Relaxed structures from a DFT study of interstitial C near the interface of SiO2 on 4H-SiC(1-100)

They can include metastable forms and reference structures, such as a clean host or a free molecule. Learned potentials proposed many of the starting structures, and made any amorphous part.

A periodic cell (C81H4O69Si112, charge +1, net moment 1 μB), relaxed in r2SCAN:
266
Lattice="12.3112 0 0 0 10.0772 0 -0.1149 0.7693 25.09" pbc="T T T"
Si 4.507 5.288 0.138
C 4.556 7.203 0.081
Si 7.612 5.175 0.158
C 7.74 7.085 0.154
C 1.463 7.192 0.211
H 3.009 10.048 0.158
Si 10.741 5.151 0.335
Si 1.463 5.3 0.294
C 10.728 7.042 0.353
Si 6.11 7.786 0.94
C 6.061 4.587 1.026
Si 6.074 2.709 1.105
Si 3.01 2.794 1.11
C 9.142 4.557 1.118
Si 3.027 7.775 1.089
C 6.143 9.671 1.116
Si 9.178 2.714 1.206
Si 12.282 2.66 1.153
C 12.288 4.545 1.169
C 3.021 4.688 1.169
Si 9.198 7.772 1.154
Si 12.263 7.769 1.168
C 3.022 9.643 1.18
C 12.216 9.648 1.183
C 9.177 9.668 1.153
Si 1.481 0.204 2.031
Si 4.574 0.218 1.994
Si 7.645 0.229 2.027
C 1.515 2.097 2.029
C 4.539 2.117 1.992
C 7.617 2.108 2.035
Si 10.707 0.193 2.083
C 10.727 2.089 2.07
C 6.056 7.121 2.712
Si 6.09 5.219 2.839
Si 9.169 5.22 2.904
Si 12.272 5.207 2.941
Si 3.029 5.263 2.929
C 9.163 7.126 2.932
C 12.255 7.108 2.936
C 3.018 7.151 2.888
Si 7.545 7.833 3.521
Si 4.558 7.767 3.737
Si 1.503 2.714 3.812
Si 4.557 2.727 3.785
Si 7.642 2.687 3.804
Si 10.731 2.702 3.834
C 1.503 4.605 3.838
C 4.577 4.622 3.793
C 7.638 4.583 3.779
C 10.716 4.598 3.819
Si 10.722 7.737 3.84
Si 1.489 7.756 3.811
C 1.486 9.643 3.817
C 10.723 9.619 3.849
C 4.579 9.652 3.787
C 7.642 9.681 3.796
Si 3.032 0.197 4.695
Si 6.093 0.221 4.69
Si 9.195 0.162 4.725
Si 12.271 0.186 4.724
C 3.038 2.094 4.7
C 6.098 2.1 4.682
C 9.19 2.061 4.722
C 12.273 2.085 4.715
C 7.172 7.498 5.27
C 4.534 7.134 5.546
Si 7.765 4.99 5.599
Si 1.517 5.227 5.615
Si 4.6 5.233 5.574
Si 10.767 5.197 5.611
C 1.511 7.122 5.599
C 10.803 7.101 5.625
C 8.12 6.776 5.812
Si 9.245 2.636 6.521
Si -0.024 2.699 6.497
Si 3.038 2.724 6.475
Si 6.122 2.694 6.466
C 9.287 4.489 6.536
C -0.017 4.588 6.512
C 3.068 4.609 6.494
C 6.149 4.59 6.455
Si 0.01 7.742 6.523
Si 3.022 7.755 6.488
Si 5.916 7.908 6.527
C -0.026 9.625 6.504
C 3.038 9.646 6.482
C 9.207 9.602 6.518
C 6.082 9.738 6.5
Si 9.414 7.744 6.669
C 4.577 2.117 7.343
Si 4.55 0.243 7.386
C 1.506 2.085 7.372
C 7.671 2.071 7.365
C 10.778 2.052 7.424
Si 1.506 10.272 7.391
Si 7.665 10.263 7.397
Si 10.772 10.251 7.426
Si 6.147 5.239 8.225
C 6.163 7.147 8.216
Si -0.024 5.222 8.303
Si 3.071 5.231 8.289
Si 9.248 5.198 8.305
C -0.011 7.118 8.311
C 3.076 7.128 8.273
C 9.281 7.102 8.379
Si 1.503 2.703 9.148
Si 4.603 2.728 9.101
Si 7.675 2.71 9.138
C 7.671 4.604 9.106
C 4.6 9.632 9.134
Si 10.774 2.703 9.216
C 1.514 4.592 9.165
C 4.632 4.616 9.169
C 10.762 4.593 9.243
Si 1.535 7.749 9.18
Si 4.629 7.747 9.16
Si 7.698 7.756 9.173
C 1.514 9.636 9.171
C 7.69 9.635 9.16
C 10.775 9.63 9.206
Si 10.788 7.745 9.269
C 3.068 2.058 9.932
C 6.12 2.079 9.971
C 9.209 2.081 10.038
Si 3.069 10.238 10.035
Si 6.136 10.273 10.014
C 0.006 2.098 10.134
Si -0.003 10.275 10.115
Si 9.23 10.274 10.072
Si 1.507 5.239 10.941
Si 7.664 5.238 10.864
C 4.683 7.122 10.935
C 7.694 7.136 10.95
Si 4.668 5.228 10.995
C 1.541 7.131 10.953
Si 10.747 5.254 11.058
C 10.747 7.147 11.055
Si 3.054 2.706 11.635
Si 6.082 2.681 11.732
Si 9.226 2.687 11.817
C 3.059 4.593 11.76
C 9.139 4.564 11.793
Si 3.131 7.703 11.797
Si 6.189 7.808 11.848
C 3.089 9.574 11.814
C 6.152 9.68 11.776
C 6.223 4.554 11.87
Si 0.004 7.769 11.858
Si 9.192 7.818 11.905
C -0.001 9.631 11.906
C 9.235 9.694 11.857
Si 0.006 2.758 11.958
C -0.016 4.652 11.956
C 4.533 2.091 12.607
C 7.619 2.118 12.647
C 1.632 2.054 12.672
C 10.751 2.09 12.737
Si 1.585 10.229 12.716
Si 4.607 10.28 12.675
Si 7.661 10.33 12.695
Si 10.776 10.293 12.815
O 8.71 4.946 13.161
O 3.314 6.926 13.243
O -0.014 7.112 13.356
Si 7.167 4.452 13.545
Si 3.02 5.335 13.475
O 6.388 7.493 13.471
O 8.977 7.559 13.529
Si 0.115 5.509 13.648
H 10.676 2.479 13.763
O 7.318 2.837 13.898
O 2.146 2.526 13.97
Si 3.791 2.771 14.149
H 4.643 9.819 14.077
O 1.596 5.239 14.221
O 1.73 9.722 14.242
O 7.615 9.716 14.206
O 4.039 4.399 14.337
Si 7.656 8.086 14.358
O 10.827 9.817 14.378
O 11.392 5.091 14.809
O 6.662 5.127 14.884
O 4.228 2.065 15.506
O 2.798 7.741 15.739
Si 1.762 8.996 15.685
O 7.644 7.799 15.945
Si 11.188 9.4 15.911
O 0.238 8.513 15.976
O 11.016 3.094 16.448
Si 11.333 4.682 16.376
Si 6.112 5.161 16.405
O 5.075 6.408 16.462
O 9.951 8.659 16.605
O 11.507 0.61 16.812
Si 3.986 7.524 16.837
O 2.28 10.095 16.77
Si 4.206 2.83 16.938
O 5.491 3.782 16.978
O 2.956 3.847 17.081
O 0.452 4.928 17.134
O 10.122 5.457 17.092
O 4.624 9.022 17.109
O 7.42 5.272 17.296
Si 8.503 8.344 17.251
Si 11.691 2.034 17.471
O 0.931 2.419 17.711
Si 3.588 10.145 17.742
Si 1.534 3.92 17.827
O 7.765 9.637 17.949
O 4.173 1.568 17.957
Si 8.805 5.535 18.031
O 3.234 7.095 18.212
O 8.68 7.145 18.364
O 11.019 2.156 18.928
O 8.911 4.365 19.168
O 3.183 9.582 19.209
O 1.812 4.33 19.364
Si 8.016 10.207 19.482
Si 3.33 7.999 19.556
O 9.592 9.797 19.592
O 7.886 1.787 19.77
O 4.823 7.752 20.12
Si 8.562 3.239 20.315
O 11.699 8.152 20.3
Si 11.275 2.154 20.527
O 2.093 7.583 20.484
O 7.016 9.315 20.457
Si 10.681 9.369 20.703
Si 1.195 4.333 20.854
O 0.194 3.075 21.011
O 0.374 5.727 21.046
Si 0.601 7.334 21.044
Si 6.111 8.065 21.038
O 11.546 10.708 21.024
O 9.897 2.768 21.112
O 6.94 6.679 21.23
O 7.776 4.168 21.432
O 2.425 4.136 21.929
O 9.688 8.965 21.909
Si 7.8 5.639 22.141
O 9.245 6.411 22.341
O 0.576 7.9 22.55
O 5.473 8.353 22.495
Si 9.38 7.887 23.033
O 2.891 8.988 23.06
Si 2.723 4.5 23.47
Si 4.43 8.945 23.547
Si 1.368 8.8 23.608
O 4.078 5.405 23.733
O 7.303 5.465 23.694
O 0.744 10.316 23.671
O 4.932 10.509 23.698
O 7.624 0.918 23.834
O 10.476 0.881 23.868
O 1.442 5.421 23.891
O 8 8.25 23.863
H 10.687 5.494 24.019
O 10.645 8.135 24.03
Si 11.962 1.049 24.548
Si 6.138 1.137 24.508
Si 9.052 1.224 24.567
O 2.835 3.26 24.559
O 5.931 2.745 24.717
O -0.113 2.667 24.764
O 9.069 2.844 24.796

A periodic cell (C81H4O69Si112, charge +1, net moment 1 μB), relaxed in r2SCAN:
266
Lattice="12.3112 0 0 0 10.0772 0 -0.1149 0.7693 25.09" pbc="T T T"
Si 4.507 5.288 0.138
C 4.556 7.203 0.081
Si 7.612 5.175 0.158
C 7.74 7.085 0.154
C 1.463 7.192 0.211
H 3.009 10.048 0.158
Si 10.741 5.151 0.335
Si 1.463 5.3 0.294
C 10.728 7.042 0.353
Si 6.11 7.786 0.94
C 6.061 4.587 1.026
Si 6.074 2.709 1.105
Si 3.009 2.794 1.11
C 9.142 4.557 1.118
Si 3.027 7.774 1.089
C 6.143 9.671 1.116
Si 9.178 2.714 1.206
Si 12.282 2.66 1.153
C 12.288 4.545 1.169
C 3.021 4.688 1.169
Si 9.198 7.772 1.154
Si 12.263 7.769 1.168
C 3.022 9.643 1.18
C 12.216 9.648 1.183
C 9.177 9.668 1.153
Si 1.481 0.204 2.031
Si 4.574 0.218 1.994
Si 7.645 0.229 2.027
C 1.514 2.097 2.029
C 4.539 2.117 1.992
C 7.617 2.107 2.035
Si 10.707 0.193 2.083
C 10.727 2.089 2.07
C 6.056 7.12 2.712
Si 6.09 5.219 2.839
Si 9.169 5.22 2.904
Si 12.272 5.207 2.941
Si 3.029 5.263 2.929
C 9.163 7.126 2.932
C 12.255 7.108 2.936
C 3.018 7.151 2.888
Si 7.545 7.833 3.521
Si 4.558 7.767 3.737
Si 1.503 2.714 3.812
Si 4.557 2.727 3.785
Si 7.641 2.687 3.804
Si 10.731 2.702 3.834
C 1.503 4.605 3.838
C 4.577 4.622 3.793
C 7.638 4.582 3.779
C 10.716 4.598 3.819
Si 10.722 7.737 3.84
Si 1.489 7.756 3.811
C 1.486 9.643 3.817
C 10.723 9.619 3.849
C 4.579 9.652 3.787
C 7.642 9.681 3.796
Si 3.032 0.197 4.695
Si 6.093 0.221 4.69
Si 9.195 0.161 4.725
Si 12.271 0.186 4.724
C 3.038 2.094 4.7
C 6.098 2.1 4.682
C 9.19 2.06 4.722
C 12.273 2.085 4.715
C 7.172 7.498 5.27
C 4.534 7.134 5.546
Si 7.765 4.99 5.599
Si 1.517 5.227 5.615
Si 4.6 5.233 5.574
Si 10.767 5.197 5.611
C 1.511 7.122 5.599
C 10.803 7.101 5.625
C 8.12 6.776 5.812
Si 9.245 2.636 6.521
Si -0.024 2.699 6.497
Si 3.038 2.724 6.475
Si 6.122 2.694 6.466
C 9.287 4.489 6.536
C -0.017 4.588 6.512
C 3.068 4.609 6.494
C 6.149 4.59 6.455
Si 0.01 7.742 6.523
Si 3.022 7.755 6.488
Si 5.916 7.908 6.527
C -0.026 9.625 6.504
C 3.038 9.646 6.482
C 9.207 9.602 6.518
C 6.082 9.737 6.5
Si 9.414 7.744 6.669
C 4.577 2.117 7.343
Si 4.55 0.243 7.386
C 1.506 2.085 7.372
C 7.671 2.07 7.365
C 10.778 2.052 7.424
Si 1.506 10.271 7.391
Si 7.665 10.263 7.397
Si 10.771 10.251 7.426
Si 6.147 5.239 8.225
C 6.163 7.146 8.216
Si -0.025 5.222 8.303
Si 3.071 5.231 8.289
Si 9.248 5.198 8.305
C -0.011 7.118 8.311
C 3.076 7.128 8.273
C 9.281 7.102 8.379
Si 1.503 2.703 9.148
Si 4.603 2.728 9.101
Si 7.675 2.71 9.138
C 7.671 4.604 9.106
C 4.6 9.632 9.134
Si 10.774 2.702 9.216
C 1.514 4.592 9.165
C 4.632 4.615 9.169
C 10.762 4.593 9.243
Si 1.536 7.749 9.18
Si 4.629 7.747 9.16
Si 7.698 7.756 9.173
C 1.514 9.636 9.171
C 7.69 9.635 9.16
C 10.775 9.63 9.206
Si 10.787 7.745 9.269
C 3.068 2.058 9.932
C 6.12 2.079 9.971
C 9.209 2.081 10.038
Si 3.069 10.238 10.035
Si 6.136 10.273 10.014
C 0.006 2.098 10.134
Si -0.003 10.275 10.115
Si 9.23 10.274 10.072
Si 1.507 5.239 10.941
Si 7.663 5.238 10.864
C 4.683 7.122 10.935
C 7.694 7.136 10.95
Si 4.668 5.228 10.995
C 1.541 7.131 10.953
Si 10.747 5.254 11.058
C 10.747 7.147 11.055
Si 3.054 2.706 11.635
Si 6.082 2.681 11.732
Si 9.225 2.687 11.817
C 3.059 4.593 11.76
C 9.139 4.564 11.793
Si 3.131 7.703 11.797
Si 6.189 7.808 11.848
C 3.089 9.573 11.814
C 6.151 9.68 11.776
C 6.223 4.554 11.87
Si 0.004 7.769 11.858
Si 9.192 7.818 11.905
C -0.001 9.631 11.906
C 9.234 9.694 11.857
Si 0.006 2.758 11.958
C -0.016 4.652 11.956
C 4.533 2.091 12.607
C 7.619 2.118 12.647
C 1.632 2.054 12.672
C 10.75 2.09 12.737
Si 1.585 10.228 12.716
Si 4.607 10.28 12.675
Si 7.661 10.33 12.695
Si 10.776 10.293 12.815
O 8.71 4.946 13.161
O 3.314 6.926 13.243
O -0.014 7.112 13.356
Si 7.167 4.452 13.545
Si 3.02 5.335 13.475
O 6.388 7.493 13.471
O 8.977 7.559 13.529
Si 0.115 5.509 13.648
H 10.676 2.479 13.763
O 7.318 2.837 13.898
O 2.146 2.526 13.97
Si 3.791 2.771 14.149
H 4.643 9.818 14.077
O 1.596 5.239 14.221
O 1.73 9.722 14.242
O 7.615 9.716 14.206
O 4.039 4.399 14.337
Si 7.656 8.086 14.358
O 10.827 9.816 14.378
O 11.392 5.091 14.809
O 6.662 5.126 14.884
O 4.228 2.065 15.506
O 2.798 7.741 15.739
Si 1.762 8.996 15.685
O 7.644 7.799 15.945
Si 11.187 9.4 15.911
O 0.238 8.513 15.976
O 11.016 3.094 16.448
Si 11.333 4.682 16.376
Si 6.112 5.161 16.405
O 5.075 6.407 16.462
O 9.951 8.659 16.605
O 11.507 0.61 16.812
Si 3.986 7.524 16.837
O 2.28 10.095 16.77
Si 4.206 2.83 16.938
O 5.491 3.782 16.978
O 2.956 3.847 17.081
O 0.452 4.928 17.134
O 10.122 5.457 17.092
O 4.624 9.022 17.109
O 7.42 5.272 17.296
Si 8.503 8.344 17.251
Si 11.691 2.034 17.47
O 0.931 2.419 17.711
Si 3.588 10.145 17.742
Si 1.534 3.92 17.827
O 7.765 9.637 17.949
O 4.173 1.567 17.957
Si 8.805 5.535 18.031
O 3.234 7.095 18.212
O 8.68 7.145 18.364
O 11.019 2.156 18.928
O 8.911 4.365 19.167
O 3.183 9.582 19.209
O 1.812 4.329 19.364
Si 8.016 10.207 19.482
Si 3.33 7.999 19.556
O 9.592 9.797 19.592
O 7.886 1.786 19.77
O 4.823 7.752 20.12
Si 8.562 3.239 20.315
O 11.699 8.152 20.3
Si 11.275 2.154 20.527
O 2.092 7.582 20.484
O 7.016 9.315 20.457
Si 10.681 9.369 20.703
Si 1.195 4.333 20.854
O 0.194 3.075 21.011
O 0.374 5.727 21.046
Si 0.601 7.333 21.044
Si 6.111 8.065 21.038
O 11.546 10.708 21.024
O 9.897 2.768 21.112
O 6.94 6.678 21.23
O 7.776 4.168 21.432
O 2.425 4.136 21.929
O 9.688 8.965 21.909
Si 7.8 5.639 22.141
O 9.245 6.411 22.341
O 0.576 7.899 22.55
O 5.473 8.353 22.495
Si 9.38 7.887 23.033
O 2.891 8.988 23.06
Si 2.723 4.5 23.47
Si 4.43 8.945 23.547
Si 1.368 8.8 23.608
O 4.078 5.405 23.733
O 7.303 5.465 23.694
O 0.744 10.316 23.671
O 4.932 10.509 23.698
O 7.624 0.918 23.834
O 10.476 0.881 23.868
O 1.442 5.421 23.891
O 8 8.25 23.863
H 10.687 5.493 24.019
O 10.645 8.135 24.03
Si 11.962 1.049 24.548
Si 6.138 1.137 24.508
Si 9.052 1.224 24.567
O 2.835 3.26 24.559
O 5.931 2.745 24.717
O -0.113 2.667 24.764
O 9.069 2.844 24.796

A periodic cell (C81H4O69Si112, charge +2), relaxed in r2SCAN:
266
Lattice="12.3112 0 0 0 10.0772 0 -0.1149 0.7693 25.09" pbc="T T T"
Si 4.521 5.294 0.143
C 4.596 7.206 0.131
H 3.015 10.04 0.148
Si 7.616 5.182 0.157
C 7.755 7.086 0.181
C 1.486 7.194 0.216
Si 10.75 5.157 0.321
Si 1.48 5.306 0.284
C 10.738 7.049 0.351
C 6.068 4.596 1.035
Si 6.152 7.786 1.015
Si 6.08 2.715 1.1
Si 12.299 2.667 1.127
Si 3.021 2.801 1.097
C 9.15 4.558 1.109
Si 3.05 7.776 1.099
C 6.139 9.671 1.106
C 9.182 9.671 1.144
Si 9.179 2.716 1.191
C 12.3 4.552 1.156
C 3.031 4.692 1.168
Si 9.208 7.772 1.165
Si 12.282 7.771 1.152
C 3.029 9.644 1.174
C 12.232 9.65 1.165
Si 1.491 0.21 2.014
Si 4.576 0.222 1.982
Si 7.628 0.209 1.999
Si 10.726 0.2 2.04
C 1.523 2.101 2.016
C 4.545 2.119 1.986
C 7.621 2.105 2.037
C 10.74 2.093 2.045
Si 6.096 5.239 2.844
C 6.144 7.137 2.836
Si 9.18 5.226 2.884
Si 12.291 5.219 2.919
Si 3.042 5.267 2.923
C 9.207 7.123 2.929
C 12.284 7.122 2.926
C 3.05 7.155 2.901
Si 1.514 2.722 3.794
Si 4.557 2.729 3.772
Si 7.618 2.748 3.782
Si 10.762 2.735 3.789
C 1.51 4.61 3.828
C 4.581 4.618 3.792
C 7.636 4.623 3.78
C 10.732 4.605 3.789
Si 7.664 7.739 3.777
Si 10.744 7.734 3.805
Si 1.514 7.759 3.805
Si 4.597 7.768 3.76
C 1.486 9.649 3.806
C 7.61 9.635 3.766
C 10.716 9.638 3.842
C 4.575 9.658 3.776
Si 9.141 0.316 4.44
Si 3.035 0.2 4.678
Si 6.083 0.214 4.669
Si 12.28 0.209 4.705
C 3.038 2.095 4.692
C 6.106 2.104 4.679
C 9.192 2.15 4.668
C 12.276 2.098 4.702
Si 1.517 5.229 5.601
Si 4.582 5.243 5.565
Si 7.646 5.215 5.565
Si 10.77 5.18 5.57
C 1.527 7.122 5.595
C 4.607 7.138 5.557
C 7.685 7.13 5.587
C 10.799 7.073 5.579
C 8.768 9.975 6.223
Si 6.09 2.742 6.442
Si -0.017 2.711 6.477
Si 3.04 2.721 6.464
Si 9.208 2.702 6.486
C -0.03 4.59 6.5
C 3.056 4.607 6.49
C 6.114 4.615 6.459
C 9.213 4.596 6.482
Si 9.265 7.426 6.521
Si 0.008 7.724 6.505
Si 3.068 7.743 6.477
Si 6.128 7.745 6.476
C 0.034 9.625 6.486
C 3.046 9.633 6.463
C 6.064 9.64 6.456
C 9.66 9.263 6.769
C 4.58 2.089 7.329
C 1.503 2.084 7.365
C 7.633 2.144 7.37
C 10.759 2.07 7.405
Si 1.556 10.272 7.389
Si 4.542 10.273 7.362
Si 7.415 0.312 7.456
Si 11.013 10.302 7.56
Si 6.118 5.231 8.241
C 6.147 7.125 8.242
Si -0.037 5.221 8.292
Si 3.058 5.229 8.285
Si 9.215 5.178 8.305
C -0.028 7.119 8.291
C 3.068 7.125 8.267
C 9.223 7.071 8.324
Si 1.498 2.705 9.146
Si 4.591 2.715 9.095
C 7.649 4.601 9.116
C 4.598 9.624 9.125
C 7.686 9.643 9.129
Si 7.656 2.732 9.167
Si 10.763 2.715 9.222
C 1.497 4.593 9.158
C 4.611 4.601 9.171
C 10.743 4.596 9.228
Si 1.528 7.745 9.17
Si 4.621 7.736 9.154
Si 7.667 7.742 9.163
Si 10.759 7.726 9.228
C 1.515 9.635 9.168
C 10.796 9.628 9.256
C 3.058 2.053 9.93
C 6.107 2.074 9.975
C 9.199 2.089 10.034
Si 3.07 10.234 10.039
Si 6.117 10.27 10.028
C -0.003 2.099 10.13
Si 9.223 10.29 10.072
Si 0.023 10.277 10.158
Si 1.492 5.239 10.939
Si 7.647 5.245 10.872
C 1.527 7.131 10.943
C 4.67 7.119 10.934
C 7.686 7.145 10.941
Si 4.65 5.225 10.999
C 10.725 7.148 11.019
Si 10.731 5.255 11.054
Si 3.043 2.706 11.638
Si 6.067 2.683 11.742
Si 9.216 2.69 11.825
C 3.041 4.593 11.758
C 9.125 4.567 11.792
Si 3.119 7.702 11.795
Si -0.013 7.765 11.843
Si 6.176 7.804 11.849
C 3.083 9.573 11.813
C 6.145 9.677 11.776
C 9.225 9.699 11.846
C 6.21 4.556 11.871
C -0.033 4.653 11.947
Si 9.181 7.822 11.896
C -0.001 9.627 11.924
Si -0.004 2.762 11.963
C 4.52 2.091 12.61
C 7.608 2.118 12.647
C 1.621 2.053 12.674
C 10.741 2.091 12.737
Si 1.586 10.226 12.734
Si 4.599 10.28 12.681
Si 7.653 10.33 12.698
Si 10.768 10.294 12.824
O 8.697 4.95 13.158
O 3.295 6.928 13.241
O -0.057 7.106 13.335
Si 3.001 5.338 13.478
O 6.388 7.489 13.466
O 8.974 7.562 13.516
Si 7.155 4.455 13.553
Si 0.089 5.508 13.649
H 10.671 2.48 13.764
O 7.308 2.837 13.896
O 2.132 2.534 13.966
H 4.646 9.812 14.079
Si 3.777 2.776 14.158
O 1.573 5.247 14.213
O 7.611 9.712 14.202
O 4.023 4.403 14.333
O 1.746 9.718 14.252
Si 7.655 8.082 14.361
O 10.814 9.814 14.378
O 11.371 5.081 14.805
O 6.648 5.129 14.886
O 4.218 2.067 15.508
Si 1.762 8.989 15.7
O 2.797 7.733 15.751
O 7.645 7.797 15.944
Si 11.183 9.397 15.916
O 0.233 8.508 15.964
Si 11.325 4.678 16.379
Si 6.109 5.161 16.416
O 11.009 3.091 16.451
O 5.076 6.409 16.471
O 9.946 8.658 16.606
O 11.511 0.609 16.806
O 2.273 10.089 16.783
Si 4.201 2.831 16.945
Si 3.987 7.523 16.852
O 5.489 3.778 16.976
O 2.954 3.852 17.079
O 0.45 4.929 17.12
O 10.12 5.458 17.096
O 4.62 9.024 17.115
O 7.425 5.266 17.292
Si 8.499 8.343 17.259
Si 11.691 2.033 17.472
O 0.932 2.421 17.704
Si 1.53 3.924 17.823
Si 3.584 10.144 17.753
O 4.167 1.568 17.96
Si 8.804 5.533 18.037
O 7.761 9.636 17.954
O 3.241 7.095 18.229
O 8.674 7.143 18.367
O 11.025 2.149 18.931
O 8.908 4.365 19.174
O 3.182 9.584 19.221
O 1.802 4.337 19.359
Si 8.012 10.207 19.487
Si 3.326 8.002 19.573
O 9.588 9.793 19.595
O 7.887 1.786 19.778
O 4.81 7.757 20.157
Si 8.565 3.237 20.322
O 11.682 8.145 20.326
Si 11.28 2.152 20.531
O 2.079 7.586 20.487
O 7.011 9.316 20.464
Si 10.671 9.37 20.714
Si 1.196 4.332 20.853
O 0.203 3.068 21.017
O 11.542 10.706 21.033
O 9.903 2.769 21.115
O 0.37 5.723 21.059
Si 0.593 7.329 21.055
Si 6.115 8.064 21.05
O 6.946 6.676 21.224
O 7.784 4.167 21.445
O 2.436 4.144 21.921
O 9.669 8.983 21.921
Si 7.801 5.641 22.142
O 9.239 6.422 22.361
O 5.508 8.337 22.527
O 0.588 7.893 22.564
Si 9.371 7.901 23.043
O 2.925 8.953 23.084
Si 2.739 4.51 23.458
Si 1.394 8.793 23.607
Si 4.464 8.934 23.572
O 4.089 5.423 23.736
O 7.296 5.474 23.698
O 0.772 10.314 23.666
O 4.935 10.51 23.695
O 7.629 0.922 23.824
O 10.49 0.887 23.861
O 1.455 5.424 23.887
O 8.001 8.269 23.893
H 10.696 5.495 24.007
O 10.646 8.146 24.031
Si 6.143 1.139 24.494
Si 11.982 1.052 24.523
Si 9.059 1.224 24.549
O 2.853 3.27 24.551
O -0.094 2.669 24.745
O 5.938 2.747 24.717
O 9.072 2.843 24.787
